Calculated properties

Nb- and N-doped o-Hf$_{0.5}$Zr$_{0.5}$O$_2$ (Pca2₁), Nb on 12.5% of cation sites and N on 6.25% of anion sites, zero stress, single Hf$_{14}$Zr$_{14}$Nb$_4$O$_{60}$N$_4$ SQS cell, homogeneous polarization switching with polar and spacer layers interchanged by r²SCAN+rVV10 (remark: not checked against measurements; another path to the same state is lower) => polarization reversal barrier 95.8 meV per formula unit
polar orthorhombic Hf$_{0.5}$Zr$_{0.5}$O$_2$ with Ti substituting for 6.25% of the cations, single-domain (111) epitaxial film at -2% in-plane biaxial strain, single Hf$_{15}$Zr$_{15}$Ti$_2$O$_{64}$ SQS, 1 ∥ long axis, 3 ∥ polarization defined relative to the fluorite phase by r²SCAN+rVV10 => frozen-ion piezoelectric constant e33 0.66 C m⁻², ion-relaxation contribution to e33 -2.64 C m⁻², clamped-ion elastic stiffness C33 460 GPa
the gas-phase ligand exchange Zn(C2H5)2 + AlI3 → Zn(C2H5)I + Al(C2H5)I2 by ωB97M-V//ωB97X-D3(BJ) (remark: not checked against measurements) => reaction enthalpy ΔH$_r$ (298 K) -54.3 kJ/mol, molar Gibbs energy change on reaction at 100 °C and a pressure of 1 bar -58.3 kJ/mol, molar Gibbs energy change on reaction at 200 °C and a pressure of 1 bar -59.4 kJ/mol, molar Gibbs energy change on reaction at 300 °C and a pressure of 1 bar -60.5 kJ/mol, molar Gibbs energy change on reaction at 400 °C and a pressure of 1 bar -61.5 kJ/mol
wurtzite aluminium nitride, point defect C$_{\mathrm{i}}$ by r²SCAN with HSE06 band edges (remark: a lower state may be missing) => most positive stable charge 4 e, lower limit of the stable charge states -2 e